Computed values

When ordered Sn$_{0.25}$Ge$_{0.125}$Si$_{0.625}$ [P3m1] (under biaxial strain of +0.8% in the (0001) plane) is calculated with DFT-PBEsol (remark: doubtful: the average over energy may be far from the value at the Fermi level itself, and can even change the other way), the near-Fermi-level density of states (DOS, window half-width ≈ 0.2 eV) is 0.102 states/eV per atom. We ran DFT (LDA) on TiPdNiAu [I$\bar{4}$m2] and found that its near-Fermi-level density of states (DOS, window half-width ≈ 0.2 eV) is 0.413 states/eV per atom and its average Fermi velocity is 4.310 10⁵ m/s.